amorphous SiO2 with 4.1 OH per nm², reaction [C5H9O2]* + HfCp(NMe2)3 → NMe2* + [C5H9O2]Hf(C5H5)(NMe2)2 (HfCp(NMe2)3 = (cyclopentadienyl)tris(dimethylamido)hafnium) at a full inhibitor layer of pivalic acid (bound by tBuCOOH + OH* → C5H9O2* + H2O; 2.8 per nm²), less one molecule per cell,, 1.45 nm² cell
functional: optB88-vdW//r2SCAN+rVV10
remark: not checked against measurements; from a constrained structure, not a true saddle; one patch of a glass that a learned potential made; the slab has a lower form
E_TS − E(separated reactants): 0.49 eV
activation energy from the adsorbed state: 1.88 eV